formula	symmetry	system	theory	remark	result	experiment
strontium metatantalate(010)	C2/m, monoclinic	7.7 Å film	PBEsol	-	E_vac − E_CBM 2.71 eV	-
HfPtGe(10-10)	P-62m, hexagonal	11.6 Å film	r2SCAN-L	-	D(E) averaged from about 0.2 eV below to about 0.2 eV above E_F 0.659 states/eV per atom	-
bridgmanite (magnesium metasilicate)	Pnma, orthorhombic	-	B1WC	-	theoretical widest band gap in the vicinity of the Fermi level 7.765 eV; theoretical electronic gap between occupied and empty levels 7.765 eV	MgSiO3 (enstatite, Pbca): band gap = 8.8 eV (300 K, normal-incidence specular reflectance)
ordered Hf2BiSb0.5P0.5	P-3m1, trigonal	-	mTASK	-	D(E) averaged from about 0.4 eV below to about 0.4 eV above E_F 0.259 states/eV per atom	-
Zr2Ti3Ir	R-3m	Ta substituting for Zr, 1 in 8	PBEsol	-	substitutional energy 0.38 eV	-
In4NP2As	Pmm2	S substituting for N, 1 in 4	PBEsol	-	D(E) averaged from about 0.4 eV below to about 0.4 eV above E_F 0.116 states/eV per atom	-
YHOSe(100)	P2_1/m, monoclinic	15.4 Å film	HSE06	-	E_surf 0.48 J m⁻²	-
C14 Laves phase ScTc2(10-10)	-	4.5 Å film	WC	-	D(E) averaged from about 0.2 eV below to about 0.2 eV above E_F 1.434 states/eV per atom	-
CoNi2Al2(001)	I4/mmm, tetragonal	14.4 Å film	EAM (force field)	-	E_surf 1.99 J m⁻²	-
Mg3Cd3STe5	P3m1, trigonal	neutral V_S defect, 48-atom cell, from the pure elements	PET-MAD-S 1.6 (machine-learned potential)	-	energy of formation 2.79 eV	-
FrNaH2	P4/nmm, tetragonal	neutral H_i defect, 32-atom cell	PBEsol+SOC	doubtful: differences from other cells or methods may come from unequal k-meshes, smearings or other settings	largest local spin magnetic moment μ_spin 0.248 μ_B	-
Cs4TeHI(100)	I4mm, tetragonal	8.5 Å film	r2SCAN	-	ionisation energy 2.73 eV	-
Au2Ag8In	C2/m	(001) surface, 12.5 Å film	HISS	-	work function 4.11 eV	-
C15 NbCo2	Fd-3m	-	LDA	-	D(E) averaged from about 0.4 eV below to about 0.4 eV above E_F 1.545 states/eV per atom	-
barium fluorotitanate(11-20)	R-3m, rhombohedral	11.1 Å film	HSE06	-	E_vac − E_CBM 3.99 eV	-
Hf2TaS3Se3	R3, rhombohedral	-	r2SCAN+D3(BJ)	-	lattice parameter a 6.214 Å; c 18.17 Å; crystal density 7.141 g/cm^3; avg. NN distance r_NN 2.530 Å; mean interlayer distance 6.056 Å	-